With PBEsol, we obtain for MoAl5 (P6322) a DOS within ~0.4 eV of E_F of 0.193 states/eV per atom.
Calculations on a substitutional Au impurity at the Mn site (Au_Mn) in Na2PbMnCl6 (R3, no. 146) (1 in 4) with r²SCAN yield a net spin magnetic moment per cell of 16 μB and a maximum spin magnetic moment on a single atom of 4.567 μB.
With r²SCAN, we obtain for a neutral Ti-on-Au antisite defect (Ti_Au) in Ti6PtAu (Pm-3, no. 200) (32-atom cell) a DOS within ~0.4 eV of E_F of 1.209 states/eV per atom.
Calculations on the (0001) facet of RhCu2 (P-3m1, no. 164) (6.3 Å film) with OFR2 yield a workfunction of 5.00 eV.
Calculations on Mg5Pd2Cu (Pbam, no. 55) with HISS yield a DOS within ~0.4 eV of E_F of 0.271 states/eV per atom.
Calculations on a neutral Ga-on-In antisite defect (Ga_In) in In2Ga3As3Sb2 (Cm, no. 8) (30-atom cell, from the pure elements) with HSE06 (remark: doubtful: it includes the strain energy of another functional's geometry) yield a defect formation enthalpy ΔH_f of -0.16 eV.
Calculations on the (10-10) facet of La2PtSe (R-3m, no. 166) (12.0 Å film) with PBEsol yield a DOS within ~0.2 eV of E_F of 0.756 states/eV per atom.
As measured, bulk CdTe (F-43m) has a band gap of 1.5 eV (bulk). Calculations on the (001) surface of CdTe (Pnma) (15.3 Å film) with HSE06 yield a calculated smallest direct gap of 1.911 eV.